DFT results

Formula, System, Functional, Remark, Result
amorphous HfO2 with 6.7 OH/nm², "trimethylgallium adsorbed on a full inhibitor layer of (dimethylamino)trimethylsilane (bound by SiMe3(NMe2) + H* → SiC3H9* + C2H7N; 2.5 per nm²), at a gas pressure of 10 Pa, in a 1.19 nm² simulation cell", transition-state theory on rev-vdW-DF2//r2SCAN+rVV10, not checked against measurements; one patch of a glass that a learned potential made; with estimated vibrations, "log10 of the equilibrium fractional coverage by the intact molecule at 250 °C, ignoring reactions -12.6"
amorphous SiO2 slab terminated by 4.1 F per nm², "tetrakis(ethylmethylamido)hafnium adsorbed, at a gas pressure of 10 Pa, in a 1.45 nm² simulation cell", transition-state theory on HSE06-D3(BJ)//r2SCAN+rVV10, not checked against measurements; one patch of a glass that a learned potential made; the slab has a lower form, "log10 of the equilibrium fractional coverage by the intact molecule at 250 °C, ignoring reactions -7.1"
bare W(110), "MoOCl4 adsorbed on a full inhibitor layer of butanethiol (bound by BuSH → C4H9S* + ½ H2; 6.1 per nm²), 1.48 nm² cell, gas at 10 Pa", transition-state theory on rev-vdW-DF2//r2SCAN+rVV10, "not checked against measurements; each molecule is taken to wait as the bound ion; the adsorbed precursor is ionized, so this holds only at about one per cell; with estimated vibrations", "log10 of the equilibrium fractional coverage by the intact molecule at 400 °C, ignoring reactions -2.0"
4H-SiC(0001):H (one Si–H bond per topmost Si), "bis(ethylbenzene)molybdenum adsorbed, at a gas pressure of 10 Pa, in a 0.98 nm² simulation cell", transition-state theory on optB88-vdW//r2SCAN+rVV10, not checked against measurements; a structure isn't fully relaxed; crowded by its periodic images; on the hexagonally stacked one of this polytype's two terraces, "log10 of the equilibrium fractional coverage by the intact molecule at 250 °C, ignoring reactions -4.7"
"Ru(0001)-(2×2)-O (0.25 ML, hcp sites)", "tetrakis(dimethylamido)hafnium adsorbed on a full inhibitor layer of (dimethylamino)trimethylsilane (bound by SiMe3(NMe2) → SiC3H9* + C2H6N*; 1.1 per nm²), less one molecule per cell,, at a gas pressure of 10 Pa, in a 1.76 nm² simulation cell", transition-state theory on optB88-vdW//r2SCAN+rVV10, not checked against measurements; with estimated vibrations, "log10 of the equilibrium fractional coverage by the intact molecule at 250 °C, ignoring reactions 0.0"
pristine Pt(111), "H2 adsorbed on a full inhibitor layer of acetic acid (bound by AcOH → C2H3O2* + ½ H2; 7.2 per nm²), at a gas pressure of 10 Pa, in a 1.67 nm² simulation cell", transition-state theory on rev-vdW-DF2//r2SCAN+rVV10, r2SCAN+rVV10 missed its lab check on layers' densities and losses; a bond of the adsorbed molecule is much longer than in the gas, "log10 of the equilibrium fractional coverage by the intact molecule at 250 °C, ignoring reactions -11.6"
amorphous Al2O3 with 7.2 OH/nm², "MoO2Cl2 adsorbed on a full inhibitor layer of butylsilane (bound by SiH3(nBu) + H* → SiC4H11* + H2; 2.7 per nm²), at a gas pressure of 10 Pa, in a 1.11 nm² simulation cell", transition-state theory on ωB97M-V//r2SCAN+rVV10, not checked against measurements; one patch of a glass that a learned potential made; the slab has a lower form; with estimated vibrations, "log10 of the equilibrium fractional coverage by the intact molecule at 400 °C, ignoring reactions -7.8"
"amorphous Ta2O5 with 4.7 OH per nm², carrying the product of O-H* + MoOF4 → O-MoOF3* + HF", "H2 adsorbed, 1.27 nm² cell, gas at 10 Pa", transition-state theory on ωB97M-V//r2SCAN+rVV10, not checked against measurements; one patch of a glass that a learned potential made; the precursor's own reaction is doubtful; the slab has a lower form, "log10 of the equilibrium fractional coverage by the intact molecule at 250 °C, ignoring reactions -7.0"
H-terminated Si(110) (one H per top-layer Si atom), "GeCl4 adsorbed, at a gas pressure of 10 Pa, in a 1.25 nm² simulation cell", transition-state theory on HSE06-D3(BJ)//r2SCAN+rVV10, not checked against measurements, "log10 of the equilibrium fractional coverage by the intact molecule at 250 °C, ignoring reactions -8.5"
"amorphous WO3 with 4.1 OH per nm² (a model of tungsten's native oxide), carrying the product of O-H* + Ru(C6H6)(chd) → O-Ru(C6H6)(chd·H)*", "H2 adsorbed, at a gas pressure of 10 Pa, in a 1.46 nm² simulation cell", transition-state theory on ωB97M-V//r2SCAN+rVV10, not checked against measurements; one patch of a glass that a learned potential made, "log10 of the equilibrium fractional coverage by the intact molecule at 250 °C, ignoring reactions -6.8"
bare Cu(110), "HfCl4 adsorbed on a full inhibitor layer of (dimethylamino)trimethylsilane (bound by SiMe3(NMe2) → SiC5H14N* + ½ H2; 1.9 per nm²), 1.08 nm² cell, gas at 10 Pa", transition-state theory on r2SCAN+rVV10, not checked against measurements; with estimated vibrations, "log10 of the equilibrium fractional coverage by the intact molecule at 250 °C, ignoring reactions -2.3"
a-Si3N4 surface bearing 4.3 NH2 groups and 4.3 NH groups per nm², "tricarbonyl(trimethylenemethane)ruthenium adsorbed on a full inhibitor layer of pinacolborane (bound by HBpin + H* → BC6H12O2* + H2; 1.7 per nm²), less one molecule per cell,, at a gas pressure of 10 Pa, in a 1.16 nm² simulation cell", transition-state theory on rev-vdW-DF2//r2SCAN+rVV10, not checked against measurements; one patch of a glass that a learned potential made; the slab has a lower form; with estimated vibrations, "log10 of the equilibrium fractional coverage by the intact molecule at 250 °C, ignoring reactions -8.1"
"AlN(0001), with NH2 on three in four of the top Al atoms and NH3 on the rest, carrying the product of Mo(MeCp)(CO)2(NO) → Mo(MeCp)(CO)(NO)* + CO", "H2 adsorbed, at a gas pressure of 10 Pa, in a 1.00 nm² simulation cell", transition-state theory on r2SCAN+rVV10, not checked against measurements; the polar slab has an unscreened field, "log10 of the equilibrium fractional coverage by the intact molecule at 250 °C, ignoring reactions -7.2"
TiN(111) slab with F adatoms filling all the positions that would continue the N sublattice, "(cyclopentadienyl)tris(dimethylamido)hafnium adsorbed, at a gas pressure of 10 Pa, in a 0.93 nm² simulation cell", transition-state theory on optB88-vdW//r2SCAN+rVV10, not checked against measurements, "log10 of the equilibrium fractional coverage by the intact molecule at 250 °C, ignoring reactions -6.8"
amorphous MoO3 with 4.1 OH per nm² (a model of molybdenum's native oxide), "bis(ethylcyclopentadienyl)ruthenium adsorbed on a full inhibitor layer of acetic acid (bound by AcOH + OH* → C2H3O2* + H2O; 4.1 per nm²), less one molecule per cell,, 1.46 nm² cell, gas at 10 Pa", transition-state theory on rev-vdW-DF2//r2SCAN+rVV10, not checked against measurements; a structure isn't fully relaxed; one patch of a glass that a learned potential made; the reference layer relaxed to a lower form; with estimated vibrations, "log10 of the equilibrium fractional coverage by the intact molecule at 250 °C, ignoring reactions -8.8"
"clean c-TaN(100), distorted", "MoO2Cl2 adsorbed on a full inhibitor layer of (dimethylamino)trimethylsilane (bound by SiMe3(NMe2) → SiC5H14N* + ½ H2; 1.9 per nm²), at a gas pressure of 10 Pa, in a 1.54 nm² simulation cell", transition-state theory on optB88-vdW//r2SCAN+rVV10, not checked against measurements; its electronic state is in doubt; the ideal slab's distortion is peculiar to this cell; with estimated vibrations, "log10 of the equilibrium fractional coverage by the intact molecule at 400 °C, ignoring reactions 0.0"
GaN(0001) with 3/4 ML OH and 1/4 ML H2O on the top-layer Ga atoms, "Mo(CO)6 adsorbed, at a gas pressure of 10 Pa, in a 1.05 nm² simulation cell", transition-state theory on optB88-vdW//r2SCAN+rVV10, not checked against measurements; the polar slab has an unscreened field; the slab has a lower form, "log10 of the equilibrium fractional coverage by the intact molecule at 250 °C, ignoring reactions -8.6"
wurtzite CoO(0001) with 5.7 bridging OH per nm² (a model of cobalt's native oxide), "HfCl4 adsorbed on a full inhibitor layer of butylphosphonic acid (bound by BuPO3H2 → PC4H10O3* + H*; 2.8 per nm²), 1.40 nm² cell, gas at 10 Pa", transition-state theory on HSE06-D3(BJ)//r2SCAN+rVV10, not checked against measurements; it binds more strongly between the inhibitors; with estimated vibrations, "log10 of the equilibrium fractional coverage by the intact molecule at 250 °C, ignoring reactions 0.0"